wurtzite AlN in P63mc, complex of Hf at the Al position and an Al vacancy defect, charge -2, atom: N with 2 Al at 1.80 Å and 1 Hf at 1.93 Å, 1.9 Å from the defect | DFT (r2SCAN) | N Bader charge q (ground state): -2.03 e | change in N Bader charge relative to the perfect crystal: 0.37 e
α-cristobalite SiO2(101) with 4.9 single silanols per nm², N atom (in C10H24N3O3W; bonded to C and W; one of 2 alike) of the adsorbed product of the step O-W(NtBu)2(NMe2)* + O3 → O-W(NtBu)2(NMeCH2-OOOH)* (earlier: W(NtBu)2(NMe2)2 binds at O-H and loses NMe2 as HNMe2), coverage 0.61 per nm² | r2SCAN on r2SCAN+rVV10 geometries (remark: the product may have lower forms) | ground-state QTAIM charge of N: -1.21 e | Bader atomic charge q(N) in the core-hole final state, hole charge counted: -1.10 e | core-hole-induced increase in the adsorbate's Bader electron count (overestimates CT): 0.16 | range of initial-state N 1s core-level shifts among like atoms (max − min): 0.09 eV
clean GaN(10-10), surface N atom (bonded to 3 Ga, and to C of the adsorbate; 0.1 Å below the adsorbate-free surface's top heavy atom) beside intact adsorbed Mo(CO)6, coverage 1.01 per nm² | r2SCAN on r2SCAN+rVV10 geometries | ground-state QTAIM charge of N: -1.50 e | Bader atomic charge q(N) in the core-hole final state, hole charge counted: -1.32 e
beta-Si3N4 (0001) (clean surface), surface N atom (bonded to 3 Si; 0.4 Å below the adsorbate-free surface's top heavy atom; one of 2 alike) beside reacted NF3 (split into N (on N) and 3 × F (on Si)), coverage 0.67 per nm² | r2SCAN on r2SCAN+rVV10 geometries (remark: the surface is metastable, as it has a lower form; other products may be lower) | ground-state QTAIM charge of N: -2.24 e | Bader atomic charge q(N) in the core-hole final state, hole charge counted: -1.68 e | range of initial-state N 1s core-level shifts among like atoms (max − min): 0.10 eV